the reaction Mo((CH3)3CNH)((CH3)3CN)(NH3)* → Mo((CH3)3CN)2(NH3)* + H* on Mo/N-terminated β-Mo2N(001) was studied in rev-vdW-DF2 (remark: the program warned about an electronic state; the barrier may be too low, as DFT didn't follow the whole path), where its d(N–H) at the transition state for the bond being cleaved equals 1.42 Å, its magnitude of the imaginary frequency at the transition state in the rigid-slab approximation equals 1329 cm-1, its Bader charge on the adsorbate in the transition state (net) equals -0.59 e and its ZPE difference between transition state and initial state equals -0.18 eV.